DFT results

| formula | space group | theory | C_abs/V of a small sphere in water (400–700 nm) [μm²/μm³] | C_abs/V of a small sphere in water (700–1350 nm) [μm²/μm³] |
|---|---|---|---|---|
| La4Pt2I3 | P-3m1 | r²SCAN+rVV10 | 15 | 11 |